{"formula": "rearranged form of α-cristobalite SiO2(101) with NH2", "case": "recoil ejection of O from the surface, T = 0 K, cell area A = 1.63 nm², E_recoil = 12.33 eV, outward and ⊥ surface, O bound to 2 substrate Si atoms, height −2.29 Å relative to the topmost atom, single trajectory", "xc": "r2SCAN molecular dynamics", "normal component of the O kinetic energy after 56.78 fs [eV]": 1.28, "normal component of the O kinetic energy after 70.28 fs [eV]": 1.21, "normal component of the O kinetic energy after 83.78 fs [eV]": 1.18}